{"compound": "beta-Ge3N4", "space_group": "P63/m", "system": "silicon at the nitrogen position (SiN) (site 2 of 2), site fraction 1/16", "method": "HSE06 hybrid DFT", "calculated widest gap near the Fermi level [eV]": 2.715, "calculated gap between filled and empty levels [eV]": 0.000}